{"formula": "the aqueous cleavage of the Si-O bond of Si(CH3)3-OH (a cluster model of a low-k organosilicate) by water", "case": "3 further explicit waters, in pure water, direct path with no adduct", "xc": "PBE0-D3(BJ)/SMD//B3LYP-D4", "remark": "this method missed its lab check; the change with temperature is unreliable", "base-10 logarithm of the per-bond Eyring rate (s⁻¹) in neat water at 80 °C": -11.3, "base-10 logarithm of the per-bond Eyring rate (s⁻¹) in neat water at 160 °C": -8.4}
{"formula": "the aqueous cleavage of the Ga-O bond of Ga(OH)2(H2O)-OZn(OH)(H2O)2 (a cluster model of an oxide of In, Ga, Zn or Sn, such as IGZO or ITO) by H3PO4", "case": "3 further explicit waters, etchant at 1 mol/L, direct path with no adduct", "xc": "LC-ωPBE-D3(BJ)/SMD//B3LYP-D4", "remark": "this method missed its lab check; the change with temperature is unreliable; another path, with a much lower barrier, may be taken instead; the metal has fewer neighbors than in many solids, so may react far more easily than its film; the metal may hold too few waters; ωB97M-V's barriers on metals are below measured ones; forms with a further bridge, which can be much lower, were left out", "log10 of the Eyring rate constant per bond (s⁻¹) at 80 °C and 1 M etchant": 6.7, "log10 of the Eyring rate constant per bond (s⁻¹) at 160 °C and 1 M etchant": 7.8}
{"formula": "aqueous cleavage of the Zn-O bond of Zn(OH)(H2O)2-OIn(OH)2(H2O) (a cluster model of an oxide of In, Ga, Zn or Sn, such as IGZO or ITO) by H2O2 (keeping its O-O bond)", "case": "explicit solvation by 3 further H2O, 1 mol dm⁻³ etchant, mechanism in which the metal first coordinates the new ligand", "xc": "LC-ωPBE-D3(BJ)/SMD//B3LYP-D4", "remark": "this method missed its lab check; the metal has fewer neighbors than in many solids, so may react far more easily than its film; the metal may hold too few waters; ωB97M-V's barriers on metals are below measured ones; forms with a further bridge, which can be much lower, were left out", "log10 of the Eyring rate constant per bond (s⁻¹) at 25 °C and 1 M etchant": 6.9}
{"formula": "the aqueous cleavage of the Ga-O bond of GaCl2(H2O)-OGa(OH)2(H2O) (a cluster model of Ga2O3) by OH⁻", "case": "3 further explicit waters, etchant at 1 mol/L, hydrolysis", "xc": "PBE0-D3(BJ)/SMD//B3LYP-D4", "remark": "this method missed its lab check; the change with temperature is unreliable; the metal has fewer neighbors than in many solids, so may react far more easily than its film; the metal may hold too few waters; ωB97M-V's barriers on metals are below measured ones; forms with a further bridge, which can be much lower, were left out", "log10 of the Eyring rate constant per bond (s⁻¹) at 80 °C and 1 M etchant": 8.0}